DFT results

- W3BeB [P4/nmm, no. 129]: DFT (PBE) density 15.57 g/cm³, energy above competing phases 89 meV/atom, cohesive energy 7.19 eV/atom, states at Fermi level 0.40 per eV per atom
- NaLa(O2)2 [I41/a]: r2SCAN meta-GGA density 4.43 g/cm³, cohesive energy 4.64 eV/atom
- Cs2CuF4 [P21/c, no. 14]: r2SCAN+rVV10 density 4.66 g/cm³, energy above competing phases 72 meV/atom, cohesive energy 3.84 eV/atom
- Li2ZnTiO4 [Pmn21, no. 31]: r2SCAN meta-GGA density 3.59 g/cm³, energy above competing phases 28 meV/atom, cohesive energy 5.12 eV/atom
- GaTaF6 [R3, no. 146], spin-unpolarized: r2SCAN meta-GGA density 4.16 g/cm³, cohesive energy 5.05 eV/atom
- scheelite-type KOsO4: r2SCAN+rVV10 density 4.97 g/cm³, energy above competing phases -18 meV/atom, cohesive energy 4.90 eV/atom
- BaLaCoO4 [C2/m, no. 12]: r2SCAN+U density 6.80 g/cm³
- Co7O12 [R-3, no. 148]: r2SCAN+rVV10 density 6.34 g/cm³, energy above competing phases 31 meV/atom, cohesive energy 4.89 eV/atom, states at Fermi level 0.05 per eV per atom
- Ta3VO6 [P63/mcm, no. 193]: DFT (PBE) density 9.84 g/cm³, energy above competing phases 111 meV/atom, cohesive energy 7.14 eV/atom, states at Fermi level 0.29 per eV per atom
- RbAlTi2O6 [Immm, no. 71]: r2SCAN+rVV10 density 3.80 g/cm³, energy above competing phases 30 meV/atom, cohesive energy 6.33 eV/atom
- YCrF6 [Fm-3m, no. 225]: r2SCAN+U density 3.12 g/cm³, energy above competing phases 47 meV/atom
- infinite-layer BaFeO2: r2SCAN meta-GGA density 5.99 g/cm³, energy above competing phases 92 meV/atom, cohesive energy 5.23 eV/atom, states at Fermi level 0.02 per eV per atom
- CsLaNb2O7 [P4/mmm]: DFT (PBE) density 5.33 g/cm³, energy above competing phases 26 meV/atom, cohesive energy 6.54 eV/atom
- MgNi2RuB2 [P6222, no. 180], spin-unpolarized: r2SCAN meta-GGA density 6.91 g/cm³, cohesive energy 5.28 eV/atom, states at Fermi level 0.716 per eV per atom
- ScBe2 [Fd-3m, no. 227]: DFT (PBE) density 2.71 g/cm³, energy above competing phases 81 meV/atom, cohesive energy 3.93 eV/atom, states at Fermi level 0.54 per eV per atom
- MnTiF5 [P-1, no. 2]: r2SCAN meta-GGA density 3.66 g/cm³, energy above competing phases 32 meV/atom, cohesive energy 5.05 eV/atom
- V2B [I4/m], no spin: DFT (PBE) density 5.91 g/cm³, cohesive energy 6.24 eV/atom, states at Fermi level 0.68 per eV per atom
- CsH4IF4 [I-4m2, no. 119]: DFT (PBE) density 2.21 g/cm³, energy above competing phases 13 meV/atom, cohesive energy 3.15 eV/atom
- NiReO4 [P21/c, no. 14]: r2SCAN meta-GGA density 8.14 g/cm³, energy above competing phases 60 meV/atom, cohesive energy 5.44 eV/atom, states at Fermi level 0.30 per eV per atom
- Ga2TeS2 [I41md, no. 109]: r2SCAN meta-GGA density 4.22 g/cm³, energy above competing phases -22 meV/atom, cohesive energy 3.47 eV/atom
- CaPd3Ti4O12 [Im-3]: r2SCAN meta-GGA density 5.86 g/cm³, energy above competing phases 80 meV/atom, cohesive energy 5.82 eV/atom
- Sr2Ni3Pt6B6 [P6/mmm]: r2SCAN meta-GGA density 10.94 g/cm³, energy above competing phases 146 meV/atom, cohesive energy 5.63 eV/atom, states at Fermi level 0.46 per eV per atom
- CoSi2O5 [P21, no. 4]: r2SCAN+U density 3.00 g/cm³, energy above competing phases 17 meV/atom
- LiRh2In [Fm-3m]: r2SCAN meta-GGA density 9.22 g/cm³, cohesive energy 4.06 eV/atom, states at Fermi level 0.51 per eV per atom
- Li2MgSi [F-43m, no. 216]: DFT (PBE) density 1.70 g/cm³, cohesive energy 2.56 eV/atom
- LuIr3 [Pm-3m, no. 221]: r2SCAN meta-GGA density 19.65 g/cm³, cohesive energy 6.97 eV/atom, states at Fermi level 1.11 per eV per atom
- Na-ordered P2-NaCo2O4: r2SCAN+rVV10 density 4.63 g/cm³, energy above competing phases -5 meV/atom, cohesive energy 4.71 eV/atom, states at Fermi level 0.27 per eV per atom
- IrTe6Cl3 [R-3c, no. 167]: r2SCAN+rVV10 density 6.29 g/cm³, energy above competing phases 33 meV/atom, cohesive energy 3.08 eV/atom
- CoMn2F6 [P-1, no. 2]: r2SCAN+U density 4.14 g/cm³
- KFeBO4 [P21/c, no. 14]: r2SCAN+U density 2.62 g/cm³, energy above competing phases 114 meV/atom
- Rb2AgBi [Cmcm, no. 63]: r2SCAN+rVV10 density 5.25 g/cm³, energy above competing phases -13 meV/atom, cohesive energy 2.22 eV/atom
- Cs3NiCl5 [P21/m, no. 11]: r2SCAN+U density 3.67 g/cm³, energy above competing phases 25 meV/atom